Computed values

PdCu4 in P42/m | DFT-r2SCAN | density 9.80 g/cm³ | energy above competing phases 14 meV/atom | cohesive energy 4.00 eV/atom | states at Fermi level 0.30 per eV per atom
Mo₂Sm₂C₃ in C2/m, #12 | DFT-r2SCAN (remark: 4f moments left out) | magnetic moment 0.00 μB/atom